{"formula": "low-density a-InGaZnO₄ (ρ = 5.24 g/cm³)", "case": "O atom (neighbours Ga at 1.86 Å (which has 4 O), Ga at 1.91 Å (4 O), In at 2.30 Å (5 O); 3.17 Å from the defect) at an O vacancy (charge +1; the missing O was bonded to 1 In and 2 Zn; nearest metals Zn at 2.1 Å, Zn at 2.2 Å, In at 2.2 Å, Zn at 3.5 Å and In at 5.0 Å)", "xc": "DFT (r2SCAN)", "remark": "not checked against measurements; a learned potential made the glass; this form is never the stable one in HSE06", "isotropic ¹⁷O hyperfine coupling [MHz]": -51.3, "principal ¹⁷O hyperfine value (smallest in size) [MHz]": -44.8, "principal ¹⁷O hyperfine value (middle in size) [MHz]": -45.0, "principal ¹⁷O hyperfine value (largest in size) [MHz]": -64.0}
{"formula": "amorphous In-Ga mixed oxide with a molar In-to-Ga ratio of 1:2", "case": "O atom (neighbours Ga at 1.86 Å (which has 3 O), Ga at 1.89 Å (4 O), Ga at 2.00 Å (4 O); 2.86 Å from the defect) at an O vacancy (charge +1; the missing O was bonded to 1 In and 2 Ga; nearest metals Ga at 1.5 Å, Ga at 2.1 Å, In at 2.2 Å, Ga at 3.4 Å and Ga at 3.4 Å)", "xc": "HSE06 on r2SCAN geometries", "remark": "not checked against measurements; a learned potential made the glass; this form is never the stable one in HSE06", "isotropic ¹⁷O hyperfine coupling [MHz]": -32.7, "principal ¹⁷O hyperfine value (smallest in size) [MHz]": -17.0, "principal ¹⁷O hyperfine value (middle in size) [MHz]": -17.7, "principal ¹⁷O hyperfine value (largest in size) [MHz]": -63.4}
{"formula": "amorphous In-Ga oxide (In:Ga = 3:1)", "case": "O atom (neighbours In at 2.04 Å (which has 6 O), In at 2.09 Å (5 O), In at 2.13 Å (6 O); 3.0 Å from the defect) at an O vacancy (charge +1; the missing O was bonded to 1 In and 2 Ga; nearest metals Ga at 1.7 Å, Ga at 2.2 Å, In at 2.2 Å, In at 3.2 Å and Ga at 3.2 Å)", "xc": "LAK on r2SCAN geometries", "remark": "not checked against measurements; a learned potential made the glass; this form is never the stable one in HSE06", "isotropic ¹⁷O hyperfine coupling [MHz]": -30.6, "principal ¹⁷O hyperfine value (smallest in size) [MHz]": -21.6, "principal ¹⁷O hyperfine value (middle in size) [MHz]": -21.9, "principal ¹⁷O hyperfine value (largest in size) [MHz]": -48.4}
{"formula": "a-In–Ga–Zn–O with cation ratio In:Ga:Zn = 1:1:2", "case": "O atom (neighbours Zn at 1.86 Å (which has 3 O), Zn at 2.06 Å (5 O), Zn at 2.08 Å (4 O), Zn at 2.18 Å (4 O); 3.28 Å from the defect) at an O vacancy (charge +1; the missing O was bonded to 2 In and 2 Zn; nearest metals Zn at 2.0 Å, In at 2.1 Å, In at 2.3 Å, Zn at 2.5 Å and In at 3.2 Å)", "xc": "HSE06 on r2SCAN geometries", "remark": "not checked against measurements; a learned potential made the glass; this form is never the stable one in HSE06", "isotropic ¹⁷O hyperfine coupling [MHz]": -24.8, "principal ¹⁷O hyperfine value (smallest in size) [MHz]": -18.0, "principal ¹⁷O hyperfine value (middle in size) [MHz]": -18.4, "principal ¹⁷O hyperfine value (largest in size) [MHz]": -37.9}
{"formula": "amorphous Ga-Zn mixed oxide with a molar Ga-to-Zn ratio of 1:5", "case": "O atom (neighbours Ga at 1.81 Å (which has 4 O), Zn at 1.91 Å (3 O), Zn at 1.95 Å (4 O); 5.72 Å from the defect) at an O vacancy holding one H (charge 0; as H on metal; the missing O was bonded to 4 Zn; nearest metals Zn at 1.8 Å, Zn at 1.8 Å, Zn at 2.2 Å, Zn at 2.7 Å and Zn at 3.3 Å)", "xc": "LAK on r2SCAN geometries", "remark": "not checked against measurements; a learned potential made the glass; it may ionize in a larger cell; this form is never the stable one in HSE06", "isotropic ¹⁷O hyperfine coupling [MHz]": -18.2, "principal ¹⁷O hyperfine value (smallest in size) [MHz]": -10.8, "principal ¹⁷O hyperfine value (middle in size) [MHz]": -10.8, "principal ¹⁷O hyperfine value (largest in size) [MHz]": -32.9}
{"formula": "amorphous Ga-Zn mixed oxide with a molar Ga-to-Zn ratio of 2:1", "case": "O atom (neighbours Ga at 1.84 Å (which has 4 O), Ga at 1.86 Å (3 O), Zn at 1.95 Å (4 O); 3.28 Å from the defect) at an O vacancy (charge +1; the missing O was bonded to 2 Ga and 1 Zn; nearest metals Ga at 1.9 Å, Zn at 2.0 Å, Ga at 2.2 Å, Ga at 3.2 Å and Ga at 3.5 Å)", "xc": "HSE06 on r2SCAN geometries", "remark": "not checked against measurements; a learned potential made the glass; this form is never the stable one in HSE06", "isotropic ¹⁷O hyperfine coupling [MHz]": -45.6, "principal ¹⁷O hyperfine value (smallest in size) [MHz]": -36.7, "principal ¹⁷O hyperfine value (middle in size) [MHz]": -37.1, "principal ¹⁷O hyperfine value (largest in size) [MHz]": -63.1}
{"formula": "a-In–Ga–Zn–O with cation ratio In:Ga:Zn = 1:4:1", "case": "O atom (neighbours Ga at 1.87 Å (which has 4 O), Ga at 1.90 Å (3 O), In at 2.17 Å (6 O); 3.35 Å from the defect) at an O vacancy holding one H (charge 0; as H on metal; the missing O was bonded to 2 Ga and 1 Zn; nearest metals Ga at 1.7 Å, Ga at 2.0 Å, Zn at 2.2 Å, Ga at 3.3 Å and Ga at 3.3 Å)", "xc": "LAK on r2SCAN geometries", "remark": "not checked against measurements; a learned potential made the glass; it may ionize in a larger cell; this form is never the stable one in HSE06", "isotropic ¹⁷O hyperfine coupling [MHz]": -100, "principal ¹⁷O hyperfine value (smallest in size) [MHz]": -87.0, "principal ¹⁷O hyperfine value (middle in size) [MHz]": -87.0, "principal ¹⁷O hyperfine value (largest in size) [MHz]": -125}
{"formula": "amorphous In-Ga-Zn oxide (In:Ga:Zn = 1:2:1)", "case": "O atom (neighbours Ga at 1.92 Å (which has 5 O), In at 2.15 Å (4 O), In at 2.21 Å (5 O), In at 2.38 Å (6 O); 3.55 Å from the defect) at an O vacancy holding one H (charge 0; as H on metal; the missing O was bonded to 1 In and 2 Zn; nearest metals Zn at 1.8 Å, Zn at 1.8 Å, In at 2.6 Å, Ga at 3.3 Å and Ga at 3.7 Å)", "xc": "HSE06 on r2SCAN geometries", "remark": "not checked against measurements; a learned potential made the glass; this form is never the stable one in HSE06", "isotropic ¹⁷O hyperfine coupling [MHz]": -67.0, "principal ¹⁷O hyperfine value (smallest in size) [MHz]": -50.0, "principal ¹⁷O hyperfine value (middle in size) [MHz]": -50.0, "principal ¹⁷O hyperfine value (largest in size) [MHz]": -101}